DFT results

| crystal | symmetry | theory | net magnetization [μ_B/atom] |
|---|---|---|---|
| rhombohedral Rb2CuNi3F12 | R-3m | r²SCAN+U | 0.17 |
| cubic Fr2PaI6 | Fm-3m | r²SCAN+rVV10 | 0.00 |